DFT results

Calculations on a nanosheet of Mo2SSe3 with r2SCAN yield an average in-plane Young's modulus of the sheet of 115.3 N/m. Calculations on a sheet of CdSe with LDA yield an average in-plane Young's modulus of the sheet of 25.01 N/m. Calculations on a nanosheet of BP with RPBE yield an average in-plane Young's modulus of the sheet of 131.1 N/m. Calculations on a sheet of MnBr2 with r2SCAN (remark: not the ground state) yield an average in-plane Young's modulus of the sheet of 32.36 N/m and a highest spin moment of any atom of 4.523 μB. Calculations on a sheet of SnHgSeTe with PBE yield an average in-plane Young's modulus of the sheet of 9.97 N/m. With PBE, we obtain for a nanosheet of HfSSe an average in-plane Young's modulus of the sheet of 73.62 N/m. With PBE, we obtain for a nanosheet of PtSSe an average in-plane Young's modulus of the sheet of 70.94 N/m. Calculations on a nanosheet of In2SeS with MACE-MPA-0 (machine-learned potential) yield an average in-plane Young's modulus of the sheet of 52.99 N/m. Calculations on a nanosheet of W2MoSe6 with PBEsol yield an average in-plane Young's modulus of the sheet of 121.0 N/m. Calculations on a sheet of NbS2 with r2SCAN yield an average in-plane Young's modulus of the sheet of 83.19 N/m. Calculations on a nanosheet of GaS with MACE-MPA-0 (machine-learned potential) yield an average in-plane Young's modulus of the sheet of 81.05 N/m. With SevenNet-0 (machine-learned potential), we obtain for a sheet of SnSSe an average in-plane Young's modulus of the sheet of 39.26 N/m. Calculations on a nanosheet of WO2 with revPBE yield an average in-plane Young's modulus of the sheet of 224.9 N/m. Calculations on a nanosheet of HfSeO with PBEsol yield an average in-plane Young's modulus of the sheet of 120.0 N/m. Calculations on a nanosheet of SnNBr with LDA yield an average in-plane Young's modulus of the sheet of 118.9 N/m. Calculations on a nanosheet of ZrSe2 with PBE yield an average in-plane Young's modulus of the sheet of 61.57 N/m. Calculations on a nanosheet of InBiSe3 with r2SCAN yield an average in-plane Young's modulus of the sheet of 71.30 N/m. With LDA, we obtain for a nanosheet of SnSb2Te4 an average in-plane Young's modulus of the sheet of 84.73 N/m. Calculations on a nanosheet of Tl2O with r2SCAN yield an average in-plane Young's modulus of the sheet of 30.20 N/m. Calculations on a nanosheet of WSTe with PBE yield an average in-plane Young's modulus of the sheet of 112.0 N/m. Calculations on a nanosheet of GeSSe with PBEsol (remark: doubtful) yield an average in-plane Young's modulus of the sheet of 26.86 N/m. With PW91, we obtain for a nanosheet of SnO an average in-plane Young's modulus of the sheet of 64.11 N/m. Calculations on a nanosheet of SnScSbTe4 with MACE-MPA-0 (machine-learned potential) yield an average in-plane Young's modulus of the sheet of 60.50 N/m. With LDA, we obtain for a sheet of Sb2Te3 an average in-plane Young's modulus of the sheet of 60.52 N/m. Calculations on a nanosheet of C with PBE+D3(BJ) yield an average in-plane Young's modulus of the sheet of 348.4 N/m. With PBEsol, we obtain for a nanosheet of BiInPCl an average in-plane Young's modulus of the sheet of 38.36 N/m. With LAK, we obtain for a nanosheet of WSe2 an average in-plane Young's modulus of the sheet of 119.9 N/m. With PBEsol, we obtain for a nanosheet of AlBP2 an average in-plane Young's modulus of the sheet of 82.21 N/m. With PBE, we obtain for a nanosheet of AsI3 an average in-plane Young's modulus of the sheet of 16.86 N/m. With PBE, we obtain for a sheet of Si an average in-plane Young's modulus of the sheet of 70.10 N/m. With PBE, we obtain for a nanosheet of Ge2SSe an average in-plane Young's modulus of the sheet of 22.80 N/m. With PET-MAD-S 1.6 (machine-learned potential), we obtain for a nanosheet of Pb2SSe an average in-plane Young's modulus of the sheet of 31.53 N/m.